First-principles data

Task: estimate the r2SCAN+rVV10 with HSE06 band edges result for an interstitial hydrogen atom (H(i)) in wurtzite CdS (P6_3mc) (in the growth that favours it most).
Answer: formation energy with Fermi level at valence band top (charge +1) 0.23 eV and formation energy with Fermi level at valence band top (charge -1) 4.15 eV